Crystal & Space group & Case & Method & Remark & E$_{f}$ [eV] \\
\hline
MnPd$_{5}$ & Amm2 & neutral palladium vacancy (site 1 of 3), Pd-rich environment, 36 atoms per supercell & SCAN+rVV10 & doubtful: it includes the strain energy of another functional's geometry & 1.09 \\
ZrTiZn$_{4}$ & F$\bar{4}$3m & neutral zirconium vacancy, 24-atom simulation cell, with respect to the elemental phases & PBEsol & - & 2.76 \\
RuPt$_{4}$Cu$_{2}$Al & P4/mmm & neutral copper vacancy (next to 8 Pt and 4 Ru), 32-atom simulation cell, with respect to the elemental phases & SOGGA & doubtful: it includes the strain energy of another functional's geometry & 1.83 \\
Zr2Br5Cl & Amm2 & neutral Zr interstitial, 32-atom cell, from the pure elements & r2SCAN+D3(BJ) & - & 1.97 \\
SrRhGe$_{2}$Si & I4mm & neutral rhodium vacancy, 45-atom simulation cell, with respect to the elemental phases & PBEsol & - & 2.44 \\
stillwellite-type PbBPO$_{5}$ & - & neutral phosphorus self-interstitial, 24-atom simulation cell, with respect to the elemental phases & MACE-MPA-0 (machine-learned potential) & - & 3.59 \\
AcHgO6I & P312 & neutral Hg interstitial, 27-atom cell, from the pure elements & r2SCAN & - & 2.27 \\
Hg3Zn3S2Se4 & P3m1 & neutral S vacancy (next to 4 Hg), 48-atom cell, from the pure elements & HSE06 & - & 1.41 \\